Relaxed structures from a DFT study of N on Ge's site at the 30° Shockley partial in Ge (Fd-3m)

They can include metastable forms and reference structures, such as a clean host or a free molecule. Learned potentials proposed many of the starting structures, and made any amorphous part.

The defect in the perfect supercell (Ge575N, charge +1), relaxed in r2SCAN:
576
Lattice="20.8635 -19.6703 0 20.8635 19.6703 0 0 0 16.0607" pbc="T T T"
Ge 20.864 -17.209 -0.002
Ge 18.545 -13.115 -0.001
Ge 11.59 -10.657 -0.001
Ge 18.546 -10.655 -0.002
Ge 13.909 -9.836 -0.001
Ge 20.865 -9.833 -0.001
Ge 13.909 -7.377 -0.001
Ge 20.87 -7.374 -0.001
Ge 9.27 -6.558 -0.001
Ge 16.228 -6.556 -0.001
Ge 9.271 -4.099 -0.001
Ge 16.226 -4.097 -0.001
Ge 30.128 -4.092 0.007
Ge 37.101 -4.09 0.001
Ge 4.636 -3.277 -0.001
Ge 11.589 -3.279 -0.001
Ge 18.543 -3.273 -0.001
Ge 25.5 -3.275 -0.001
Ge 4.636 -0.818 -0.001
Ge 11.589 -0.82 -0.001
Ge 18.542 -0.814 0
Ge 25.498 -0.817 -0.001
Ge 39.408 -0.817 -0.001
Ge 6.954 0.002 -0.002
Ge 13.907 0 0
Ge 20.861 0.004 -0.001
Ge 27.816 -0.001 -0.001
Ge 6.954 2.462 -0.001
Ge 13.907 2.459 0
Ge 20.861 2.462 0
Ge 27.817 2.457 -0.002
Ge 16.223 3.284 0.002
Ge 23.179 3.281 -0.001
Ge 9.272 5.74 -0.001
Ge 16.224 5.744 0.001
Ge 23.18 5.739 -0.001
Ge 30.138 5.729 -0.001
Ge 11.589 6.549 -0.001
Ge 18.542 6.561 -0.002
Ge 25.498 6.557 -0.001
Ge 32.454 6.553 -0.001
Ge 11.588 9.005 0.001
Ge 25.497 9.015 -0.001
Ge 20.86 9.838 -0.002
Ge 27.817 9.832 -0.001
Ge 20.857 12.295 0
Ge 27.814 12.291 -0.001
Ge 23.177 13.116 0.001
Ge 23.182 15.575 0
Ge 18.554 16.399 -0.001
Ge 33.587 -6.537 1.927
Ge 19.706 -16.39 2.006
Ge 19.707 -13.931 2.006
Ge 26.659 -13.931 2.007
Ge 15.069 -13.117 2.005
Ge 22.027 -13.11 2.005
Ge 15.069 -10.657 2.006
Ge 22.029 -10.651 2.005
Ge 28.979 -10.654 2.008
Ge 10.431 -9.838 2.007
Ge 17.388 -9.835 2.006
Ge 24.35 -9.831 2.004
Ge 10.429 -7.378 2.008
Ge 17.389 -7.376 2.006
Ge 24.374 -7.373 1.992
Ge 31.29 -7.374 2.018
Ge 12.749 -6.557 2.008
Ge 19.708 -6.553 2.006
Ge 26.707 -6.553 1.984
Ge 5.794 -4.099 2.007
Ge 12.749 -4.098 2.007
Ge 19.703 -4.093 2.007
Ge 26.66 -4.098 2.004
Ge 33.61 -4.093 2.018
Ge 8.112 -3.278 2.007
Ge 15.067 -3.277 2.007
Ge 22.022 -3.275 2.006
Ge 28.972 -3.274 2.014
Ge 35.93 -3.278 2.005
Ge 1.156 -0.819 2.006
Ge 8.112 -0.818 2.006
Ge 15.066 -0.818 2.008
Ge 22.02 -0.816 2.007
Ge 28.978 -0.82 2.004
Ge 35.933 -0.821 2.008
Ge 3.475 0.001 2.006
Ge 10.43 0.003 2.006
Ge 17.383 0.006 2.009
Ge 24.339 0.003 2.007
Ge 31.309 -0.046 1.985
Ge 38.25 0.001 2.007
Ge 31.306 2.427 1.992
Ge 3.476 2.46 2.006
Ge 10.43 2.463 2.006
Ge 17.383 2.466 2.009
Ge 24.338 2.461 2.007
Ge 38.251 2.46 2.007
Ge 5.794 3.28 2.006
Ge 12.748 3.281 2.006
Ge 19.701 3.283 2.007
Ge 26.657 3.278 2.006
Ge 33.614 3.269 2.004
Ge 12.747 5.741 2.007
Ge 19.701 5.742 2.007
Ge 26.657 5.737 2.007
Ge 33.614 5.731 2.004
Ge 8.113 6.558 2.007
Ge 15.047 6.602 1.982
Ge 22.019 6.559 2.007
Ge 28.977 6.551 2.006
Ge 22.018 9.018 2.007
Ge 28.976 9.011 2.007
Ge 15.042 9.084 1.974
Ge 10.431 9.838 2.006
Ge 17.373 9.845 1.996
Ge 24.337 9.836 2.007
Ge 17.314 12.296 1.974
Ge 24.334 12.294 2.008
Ge 19.656 13.119 1.981
Ge 26.655 13.112 2.008
Ge 19.701 15.575 2.007
Ge 22.02 16.393 2.006
Ge 20.863 -17.209 4.014
Ge 23.181 -16.39 4.014
Ge 16.23 -13.932 4.014
Ge 23.182 -13.931 4.014
Ge 18.548 -13.111 4.014
Ge 25.5 -13.112 4.014
Ge 11.592 -10.659 4.013
Ge 18.55 -10.652 4.013
Ge 25.502 -10.654 4.014
Ge 13.911 -9.837 4.014
Ge 20.869 -9.832 4.013
Ge 27.819 -9.834 4.015
Ge 13.912 -7.377 4.015
Ge 20.878 -7.373 4.008
Ge 27.822 -7.376 4.015
Ge 9.267 -6.558 4.016
Ge 16.232 -6.556 4.016
Ge 23.202 -6.554 4.004
Ge 30.133 -6.551 4.023
Ge 9.27 -4.099 4.015
Ge 16.227 -4.096 4.015
Ge 23.183 -4.096 4.013
Ge 30.134 -4.095 4.017
Ge 37.088 -4.093 4.014
Ge 4.633 -3.279 4.014
Ge 11.589 -3.277 4.014
Ge 18.544 -3.272 4.016
Ge 25.5 -3.278 4.013
Ge 32.449 -3.276 4.023
Ge 4.633 -0.82 4.013
Ge 11.588 -0.818 4.014
Ge 18.542 -0.81 4.018
Ge 25.501 -0.82 4.012
Ge 32.457 -0.822 4.015
Ge 39.409 -0.816 4.015
Ge 0 0.003 4.014
Ge 6.952 0 4.014
Ge 13.906 0.003 4.014
Ge 20.862 0.005 4.016
Ge 27.819 0.001 4.013
Ge 34.774 0 4.015
Ge 6.952 2.459 4.014
Ge 13.905 2.463 4.014
Ge 20.86 2.464 4.016
Ge 27.819 2.458 4.013
Ge 34.775 2.458 4.014
Ge 9.27 3.279 4.014
Ge 16.215 3.303 4.006
Ge 23.179 3.281 4.016
Ge 30.143 3.259 4.005
Ge 37.093 3.28 4.014
Ge 9.27 5.737 4.015
Ge 23.177 5.74 4.016
Ge 30.141 5.722 4.008
Ge 16.211 5.772 4
Ge 11.586 6.559 4.014
Ge 18.535 6.567 4.01
Ge 25.497 6.557 4.015
Ge 32.456 6.551 4.013
Ge 11.586 9.017 4.014
Ge 18.533 9.025 4.01
Ge 25.495 9.016 4.016
Ge 13.899 9.847 4.01
Ge 20.851 9.841 4.01
Ge 27.816 9.83 4.016
Ge 13.905 12.298 3.971
Ge 20.826 12.298 3.999
Ge 27.81 12.29 4.018
Ge 16.213 13.12 4.009
Ge 23.156 13.116 4.005
Ge 23.176 15.573 4.014
Ge 18.543 16.396 4.014
Ge 19.706 -16.389 6.022
Ge 19.706 -13.931 6.022
Ge 26.657 -13.933 6.022
Ge 15.071 -13.113 6.022
Ge 22.024 -13.111 6.022
Ge 15.072 -10.654 6.022
Ge 22.026 -10.652 6.022
Ge 28.976 -10.656 6.022
Ge 17.391 -9.834 6.022
Ge 24.344 -9.833 6.022
Ge 31.292 -9.834 6.022
Ge 10.431 -7.379 6.022
Ge 17.398 -7.375 6.022
Ge 24.345 -7.375 6.022
Ge 31.296 -7.377 6.022
Ge 12.75 -6.557 6.021
Ge 19.721 -6.553 6.022
Ge 26.66 -6.553 6.022
Ge 33.608 -6.552 6.022
Ge 5.791 -4.099 6.022
Ge 12.749 -4.097 6.022
Ge 19.706 -4.094 6.022
Ge 26.657 -4.096 6.022
Ge 33.615 -4.098 6.022
Ge 8.11 -3.279 6.022
Ge 15.067 -3.276 6.022
Ge 22.024 -3.277 6.022
Ge 28.973 -3.274 6.022
Ge 35.931 -3.274 6.022
Ge 1.157 -0.818 6.022
Ge 8.11 -0.82 6.022
Ge 15.066 -0.815 6.022
Ge 22.024 -0.817 6.022
Ge 28.977 -0.817 6.022
Ge 35.934 -0.817 6.022
Ge 3.475 0.001 6.022
Ge 10.428 0.001 6.022
Ge 17.378 0.019 6.022
Ge 24.343 0 6.022
Ge 31.294 -0.001 6.022
Ge 38.251 0.003 6.022
Ge 3.476 2.459 6.022
Ge 10.428 2.46 6.022
Ge 17.374 2.486 6.022
Ge 24.341 2.459 6.022
Ge 31.298 2.455 6.022
Ge 38.251 2.461 6.022
Ge 5.794 3.279 6.022
Ge 12.745 3.282 6.022
Ge 19.698 3.289 6.022
Ge 26.66 3.278 6.022
Ge 33.616 3.277 6.022
Ge 12.745 5.741 6.022
Ge 19.693 5.748 6.022
Ge 26.659 5.735 6.022
Ge 33.616 5.735 6.022
Ge 28.982 6.54 6.022
Ge 8.111 6.557 6.022
Ge 15.059 6.571 6.022
Ge 22.013 6.564 6.022
Ge 15.062 9.029 6.022
Ge 22.009 9.023 6.022
Ge 28.979 9.004 6.022
Ge 17.379 9.841 6.022
Ge 24.33 9.837 6.022
Ge 31.295 9.831 6.022
Ge 17.372 12.296 6.022
Ge 24.311 12.295 6.022
Ge 19.689 13.118 6.022
Ge 26.64 13.112 6.021
Ge 19.699 15.576 6.022
Ge 22.018 16.394 6.022
Ge 20.864 -17.209 8.03
Ge 23.182 -16.39 8.03
Ge 16.23 -13.932 8.03
Ge 23.182 -13.931 8.03
Ge 18.548 -13.111 8.03
Ge 25.5 -13.112 8.03
Ge 11.592 -10.659 8.03
Ge 18.55 -10.653 8.031
Ge 25.502 -10.654 8.03
Ge 13.91 -9.837 8.03
Ge 20.869 -9.832 8.031
Ge 27.82 -9.834 8.029
Ge 13.912 -7.377 8.028
Ge 20.878 -7.373 8.036
Ge 27.822 -7.376 8.029
Ge 9.267 -6.558 8.027
Ge 16.232 -6.556 8.028
Ge 23.202 -6.554 8.039
Ge 30.134 -6.551 8.021
Ge 9.27 -4.099 8.029
Ge 16.227 -4.096 8.029
Ge 23.183 -4.096 8.031
Ge 30.134 -4.095 8.026
Ge 37.089 -4.093 8.03
Ge 4.633 -3.279 8.03
Ge 11.589 -3.278 8.029
Ge 18.544 -3.271 8.028
Ge 25.5 -3.278 8.03
Ge 32.45 -3.277 8.021
Ge 4.633 -0.82 8.03
Ge 11.588 -0.818 8.029
Ge 18.542 -0.81 8.027
Ge 25.501 -0.819 8.032
Ge 32.458 -0.823 8.029
Ge 39.409 -0.816 8.029
Ge 0 0.003 8.03
Ge 6.952 0 8.03
Ge 13.906 0.004 8.03
Ge 20.861 0.005 8.028
Ge 27.819 0.001 8.03
Ge 34.774 0 8.029
Ge 6.952 2.459 8.03
Ge 13.905 2.464 8.03
Ge 20.86 2.464 8.028
Ge 27.819 2.458 8.031
Ge 34.775 2.458 8.03
Ge 9.27 3.279 8.03
Ge 16.216 3.303 8.038
Ge 23.179 3.281 8.028
Ge 30.143 3.259 8.039
Ge 37.093 3.28 8.03
Ge 9.27 5.737 8.029
Ge 23.177 5.74 8.027
Ge 30.141 5.722 8.035
Ge 16.211 5.772 8.045
Ge 11.586 6.559 8.03
Ge 18.536 6.567 8.034
Ge 25.497 6.557 8.028
Ge 32.456 6.551 8.031
Ge 11.586 9.017 8.03
Ge 18.533 9.025 8.034
Ge 25.495 9.016 8.028
Ge 13.899 9.847 8.035
Ge 20.852 9.842 8.034
Ge 27.816 9.829 8.027
Ge 20.826 12.298 8.044
Ge 27.81 12.29 8.025
Ge 16.214 13.12 8.035
Ge 23.156 13.116 8.038
Ge 23.176 15.574 8.03
Ge 18.543 16.397 8.03
Ge 13.905 12.297 8.072
Ge 19.706 -16.39 10.038
Ge 19.707 -13.931 10.038
Ge 26.659 -13.931 10.037
Ge 15.069 -13.117 10.038
Ge 22.027 -13.109 10.039
Ge 15.069 -10.658 10.038
Ge 22.029 -10.651 10.039
Ge 28.98 -10.654 10.036
Ge 10.431 -9.838 10.036
Ge 17.387 -9.835 10.038
Ge 24.35 -9.83 10.04
Ge 10.429 -7.378 10.035
Ge 17.389 -7.376 10.038
Ge 31.291 -7.373 10.026
Ge 12.749 -6.557 10.035
Ge 19.708 -6.552 10.037
Ge 5.794 -4.099 10.036
Ge 12.748 -4.098 10.036
Ge 19.703 -4.092 10.037
Ge 26.66 -4.097 10.039
Ge 33.61 -4.094 10.026
Ge 8.112 -3.278 10.037
Ge 15.067 -3.277 10.036
Ge 22.022 -3.275 10.037
Ge 28.972 -3.274 10.03
Ge 35.93 -3.278 10.038
Ge 1.156 -0.819 10.038
Ge 8.112 -0.818 10.037
Ge 15.066 -0.818 10.036
Ge 22.02 -0.816 10.037
Ge 28.978 -0.82 10.039
Ge 35.934 -0.821 10.036
Ge 3.475 0.001 10.038
Ge 10.43 0.002 10.037
Ge 17.382 0.006 10.036
Ge 24.338 0.003 10.037
Ge 38.25 0.001 10.037
Ge 3.476 2.46 10.037
Ge 10.43 2.462 10.038
Ge 17.383 2.467 10.036
Ge 24.338 2.461 10.036
Ge 38.251 2.459 10.037
Ge 5.795 3.28 10.037
Ge 12.748 3.281 10.038
Ge 19.701 3.283 10.037
Ge 26.657 3.278 10.037
Ge 33.614 3.269 10.04
Ge 12.747 5.741 10.037
Ge 19.701 5.742 10.037
Ge 26.657 5.737 10.037
Ge 33.614 5.73 10.039
Ge 8.113 6.558 10.037
Ge 22.02 6.559 10.037
Ge 28.977 6.551 10.037
Ge 22.018 9.018 10.037
Ge 28.976 9.011 10.036
Ge 10.432 9.838 10.038
Ge 17.374 9.845 10.049
Ge 24.337 9.836 10.037
Ge 24.334 12.294 10.036
Ge 26.654 13.112 10.035
Ge 19.7 15.575 10.037
Ge 22.02 16.393 10.038
Ge 24.373 -7.373 10.051
Ge 26.706 -6.553 10.059
Ge 33.59 -6.539 10.119
Ge 31.309 -0.045 10.059
Ge 31.305 2.427 10.051
Ge 15.047 6.602 10.063
Ge 15.043 9.084 10.071
Ge 17.314 12.297 10.071
Ge 19.656 13.119 10.062
Ge 20.864 -17.209 12.046
Ge 23.184 -16.387 12.046
Ge 16.227 -13.939 12.046
Ge 23.186 -13.928 12.046
Ge 18.545 -13.116 12.045
Ge 25.507 -13.107 12.046
Ge 11.59 -10.657 12.044
Ge 18.546 -10.656 12.046
Ge 25.509 -10.648 12.048
Ge 13.909 -9.836 12.044
Ge 20.865 -9.833 12.045
Ge 27.832 -9.827 12.046
Ge 13.909 -7.377 12.044
Ge 20.87 -7.374 12.045
Ge 9.27 -6.558 12.044
Ge 16.228 -6.556 12.044
Ge 23.191 -6.553 12.045
Ge 9.271 -4.099 12.044
Ge 16.226 -4.097 12.044
Ge 23.182 -4.095 12.045
Ge 30.129 -4.093 12.036
Ge 37.101 -4.09 12.043
Ge 4.636 -3.277 12.044
Ge 11.589 -3.279 12.044
Ge 18.543 -3.273 12.045
Ge 25.499 -3.275 12.045
Ge 4.636 -0.818 12.044
Ge 11.589 -0.82 12.044
Ge 18.542 -0.814 12.044
Ge 25.498 -0.817 12.045
Ge 39.408 -0.817 12.045
Ge 0 0.004 12.046
Ge 6.954 0.002 12.045
Ge 13.907 0 12.044
Ge 20.861 0.004 12.044
Ge 27.816 -0.001 12.045
Ge 34.772 -0.016 12.046
Ge 34.772 2.448 12.048
Ge 6.954 2.462 12.045
Ge 13.907 2.459 12.044
Ge 20.861 2.462 12.044
Ge 27.817 2.457 12.045
Ge 9.271 3.281 12.046
Ge 16.222 3.284 12.043
Ge 23.179 3.281 12.044
Ge 30.138 3.267 12.045
Ge 37.089 3.27 12.046
Ge 9.272 5.74 12.045
Ge 16.224 5.745 12.044
Ge 23.18 5.739 12.044
Ge 30.138 5.729 12.044
Ge 11.589 6.549 12.045
Ge 18.542 6.561 12.046
Ge 25.498 6.557 12.044
Ge 32.454 6.553 12.044
Ge 11.588 9.005 12.043
Ge 18.542 9.019 12.047
Ge 25.497 9.015 12.044
Ge 20.86 9.838 12.046
Ge 27.817 9.832 12.044
Ge 20.857 12.295 12.043
Ge 27.814 12.291 12.044
Ge 23.176 13.116 12.043
Ge 23.181 15.574 12.044
Ge 18.554 16.399 12.045
Ge 27.885 -7.375 12.082
Ge 30.236 -6.537 12.071
Ge 32.47 -3.379 12.071
Ge 32.477 -0.884 12.082
Ge 13.865 9.899 12.116
Ge 16.155 13.136 12.116
Ge 13.757 12.404 12.306
Ge 19.693 -16.407 14.052
Ge 19.698 -13.943 14.052
Ge 26.681 -13.905 14.052
Ge 15.068 -13.116 14.052
Ge 22.019 -13.117 14.052
Ge 15.068 -10.656 14.052
Ge 22.022 -10.656 14.052
Ge 29.021 -10.591 14.052
Ge 10.431 -9.837 14.052
Ge 17.387 -9.835 14.052
Ge 24.343 -9.834 14.052
Ge 10.43 -7.378 14.052
Ge 17.389 -7.376 14.052
Ge 24.351 -7.377 14.052
Ge 31.605 -7.265 14.053
Ge 12.749 -6.557 14.052
Ge 19.708 -6.553 14.052
Ge 26.675 -6.552 14.052
N 33.613 -6.555 14.054
Ge 33.613 -4.427 14.054
Ge 5.794 -4.099 14.052
Ge 12.748 -4.098 14.052
Ge 19.703 -4.094 14.052
Ge 26.66 -4.095 14.052
Ge 35.9 -3.375 14.053
Ge 8.112 -3.279 14.052
Ge 15.066 -3.277 14.052
Ge 22.021 -3.275 14.052
Ge 28.978 -3.279 14.052
Ge 35.888 -0.881 14.052
Ge 1.164 -0.812 14.052
Ge 8.112 -0.82 14.052
Ge 15.066 -0.818 14.052
Ge 22.02 -0.816 14.052
Ge 28.975 -0.822 14.052
Ge 3.483 0.01 14.052
Ge 10.43 -0.001 14.052
Ge 17.382 0.007 14.052
Ge 24.338 0.003 14.052
Ge 31.297 -0.018 14.052
Ge 38.223 -0.041 14.052
Ge 31.299 2.446 14.052
Ge 38.233 2.43 14.052
Ge 3.486 2.472 14.052
Ge 10.43 2.458 14.052
Ge 17.382 2.467 14.053
Ge 24.339 2.461 14.052
Ge 5.808 3.298 14.052
Ge 12.748 3.276 14.053
Ge 19.701 3.282 14.052
Ge 26.657 3.278 14.052
Ge 33.613 3.273 14.052
Ge 12.748 5.733 14.053
Ge 19.702 5.74 14.052
Ge 26.658 5.737 14.052
Ge 33.614 5.734 14.052
Ge 8.145 6.598 14.052
Ge 15.065 6.551 14.053
Ge 22.02 6.559 14.052
Ge 28.978 6.55 14.052
Ge 15.069 9.008 14.053
Ge 22.02 9.017 14.052
Ge 28.977 9.011 14.052
Ge 17.382 9.84 14.053
Ge 24.338 9.836 14.052
Ge 10.514 9.899 14.052
Ge 17.396 12.299 14.053
Ge 24.334 12.294 14.052
Ge 19.712 13.121 14.052
Ge 26.654 13.113 14.052
Ge 19.71 15.579 14.053
Ge 22.028 16.399 14.052
Ge 13.753 12.406 15.798
Ge 27.885 -7.376 16.021
Ge 30.235 -6.536 16.034
Ge 32.469 -3.378 16.035
Ge 32.477 -0.883 16.021
Ge 13.864 9.9 15.989
Ge 16.153 13.136 15.989
Ge 23.184 -16.387 16.059
Ge 16.227 -13.938 16.058
Ge 23.186 -13.928 16.058
Ge 25.507 -13.107 16.058
Ge 25.509 -10.648 16.056
Ge 27.833 -9.828 16.058
Ge 23.192 -6.553 16.058
Ge 23.182 -4.095 16.059
Ge 0 0.004 16.058
Ge 34.772 -0.015 16.058
Ge 34.771 2.449 16.056
Ge 9.271 3.281 16.058
Ge 30.138 3.267 16.059
Ge 37.089 3.271 16.059
Ge 18.542 9.019 16.058
